Calculated properties

Crystal	Space group	Case	Method	Result
Ba2NpO2(PO4)2	C2/m	237Np Mössbauer spectrum	DFT (r2SCAN)	chemical isomer shift of neptunium with respect to NpAl2 -49 mm/s
N4NpPuSr2	P2/m	237Np Mössbauer spectrum	DFT (r2SCAN)	chemical isomer shift of neptunium with respect to NpAl2 -11 mm/s
Np2PaRb3Te6	C2/m	237Np Mössbauer spectrum	r²SCAN+rVV10	chemical isomer shift of neptunium with respect to NpAl2 26 mm/s
NpBr3·6H2O	P2/c	237Np Mössbauer spectrum	r²SCAN+rVV10	chemical isomer shift of neptunium with respect to NpAl2 33 mm/s
Ag3LiNp2S6	C2/m	237Np Mössbauer spectrum	DFT (r2SCAN)	chemical isomer shift of neptunium with respect to NpAl2 0.00 mm/s
ZnNpF6	Fm-3m	237Np Mössbauer spectrum	DFT (r2SCAN)	chemical isomer shift of neptunium with respect to NpAl2 -5 mm/s; Mössbauer quadrupole coupling of neptunium 0.00 mm/s
Br4Fr2NpO2	P2_1/c	237Np Mössbauer spectrum	DFT (r2SCAN)	chemical isomer shift of neptunium with respect to NpAl2 -42 mm/s
BiNpRb2Te4	P2/m	237Np Mössbauer spectrum	r²SCAN+rVV10	chemical isomer shift of neptunium with respect to NpAl2 24 mm/s